First-principles data

We ran the study of doping limits (r2SCAN, against HSE06's band edges) on cubic Ag4(SO4)Te [P213, no. 198] and found that its n-type doping limit below the conduction band minimum is -0.18 eV and its p-type doping limit above the VBM is 0.52 eV.
When a neutral O vacancy in AgOsO3 [R-3c] (O-rich) is calculated with DFT (r2SCAN), the E_form is 3.1 eV.
When cubic Na2PbSn(SO4)3 [P213, no. 198] is calculated with DFT (r2SCAN) (remark: with most of the surface rearranged), the mean surface energy of the equilibrium morphology is 0.33 J/m², the equilibrium morphology flatness is 1, the equilibrium crystal shape (ECS) elongation is 1 and the formation energy at a particle size of 5 nm is -1.634 eV per atom.
When a (131) slab of orthorhombic Gd3TiO5N [Cmc21, no. 36] is calculated with DFT (r2SCAN) (remark: may be polar), the surface energy per unit area is 1.4 J/m².
We ran DFT (r2SCAN) on a (0001) slab of hexagonal Zr2N2Te [P63/mmc, no. 194] and found that its electron work function is 5.2 eV.
When BiAl3Te6 [P-31c] is calculated with DFT (r2SCAN), the bulk modulus is 10 GPa.
We ran a learned potential, harmonic, on a structure that the potential relaxed and DFT didn't on monoclinic Na2Lu4Si8PN17 [Cm, no. 8] and found that its lowest Γ-point optical phonon frequency from a machine-learned potential (negative if imaginary) is 98 cm⁻¹, its ML-potential frequency of the top Gamma-point phonon excluding the LO shift is 1341 cm⁻¹, its phonon ω_min over cell-doubling q (ML potential, < 0 if imaginary) is 69 cm⁻¹, its most negative phonon frequency (MLIP, 0 if no imaginary modes) is 0 cm⁻¹, its highest phonon frequency from a machine-learned interatomic potential is 1364 cm⁻¹ and its average phonon frequency from a machine-learning interatomic potential is 512 cm⁻¹.
We ran DFT (r2SCAN) on monoclinic Sc2HfTi2C4 [C2/m, no. 12] (remark: the magnetic order is undecided) and found that its magnetic moment per atom is 0.1 μB per atom.
We ran r2SCAN+rVV10 on orthorhombic Nb2MoO8 [Cmcm, no. 63] and found that its volume per atom is 14 Å^3/atom.
We ran DFT (r2SCAN) on the (02-21) surface of Ir3S8 [R-3] and found that its adsorption energy of the undissociated CH4 molecule with the r²SCAN meta-GGA is -0.07 eV.
When a (110) slab of chalcopyrite CuAlS2 [I-42d, no. 122] is calculated with RPBE, the DFT-RPBE adsorption energy E_ads of H is 0.60 eV.
When monoclinic Ba2WO2N2 [C2/m, no. 12] is calculated with DFT (r2SCAN), the volume per atom is 19 Å^3/atom.
We ran PBE0 on tetragonal Ba4SrO5 [I4/m, no. 87] and found that its volume per atom is 20 Å^3/atom.
When tetragonal La2ZnO2Te2 [P-4m2, no. 115] is calculated with HSEsol, the computed E_g^dir is 2.66 eV, the computed E_gap with SO coupling is 2.12 eV, the ρ_calc is 6.52 g cm⁻³ and the E_hull (compound itself excluded from the hull) is 28 meV/atom.
We ran DFT (r2SCAN) on cubic K3TeF [Pm-3m, no. 221] and found that its bulk modulus is 23 GPa.
When orthorhombic ZnBeS2 [Pmc21, no. 26] is calculated with hybrid DFT (HSE06), the computed E_g^dir is 4.35 eV.